Simulation summary

Cl₄OOsRb in C2/m | r2SCAN+rVV10 | net spin moment: 0.00 μB/atom
CuF₆Fr₂Na in Fm-3m | r2SCAN | net spin moment: 0.00 μB/atom
La14InSn in P4/mmm | r2SCAN | net spin moment: 0.00 μB/atom
GaMnRuV in F-43m | r2SCAN | net spin moment: 0.00 μB/atom